Formula	System	Method	Remark	Result
amorphous In-Ga-Zn oxide (In:Ga:Zn = 1:2:1)	O vacancy holding one H (charge 0; with one electron trapped on metals)	HSE06 on r²SCAN geometries	not checked against measurements; a learned potential made the glass; such forms are almost never the stable ones; some sites may ionize in a larger cell; some sites have a separate and much higher structure than the next lower charge's	standard deviation of the whole ESR pattern from In, Ga and H hyperfine splittings (mean over 21 sites) 324.6 mT; standard deviation of the whole ESR pattern from In, Ga and H hyperfine splittings (lowest of 21 sites) 59.9 mT; standard deviation of the whole ESR pattern from In, Ga and H hyperfine splittings (highest of 21 sites) 861.8 mT; scatter (1σ) of the standard deviation of the whole ESR pattern from In, Ga and H hyperfine splittings (over 21 sites) 244.3 mT
non-crystalline In–Ga–Zn oxide with [In]:[Ga]:[Zn] = 2:1:3	O vacancy with one H 3.5 Å away (charge 0; as H on metal; the missing O was bonded to 1 Ga and 3 Zn; the metals nearest to the vacant site are Zn at 1.6 Å, Zn at 2.0 Å, Zn at 2.0 Å, Zn at 2.2 Å and Zn at 3.2 Å)	r²SCAN	not checked against measurements; a learned potential made the glass; this form is never the stable one in HSE06	standard deviation of the whole ESR pattern from In, Ga and H hyperfine splittings 21.0 mT; standard deviation of the whole ESR pattern from In, Ga and H hyperfine splittings (without the nucleus that adds most) 17.8 mT; participation ratio of the spin (as a share of a cell of about 160 atoms) 0.082